Simulation summary

| compound | case | theory | remark | (+2/+1) charge transition level above the VBM of Si0.5Ge0.5 [eV] | (+2/0) charge transition level above the VBM of Si0.5Ge0.5 [eV] | (+1/0) charge transition level above the VBM of Si0.5Ge0.5 [eV] |
|---|---|---|---|---|---|---|
| O vacancy with added 2 F near the interface of SiO2 on Si0.5Ge0.5(001) strained to Si | at a depth of 0.3 Å in the Si0.5Ge0.5 from interface 1 | TASK | one site in one model; one charge is only metastable; the same calculation in HSE06 missed its lab check | -0.44 | -1.07 | -1.69 |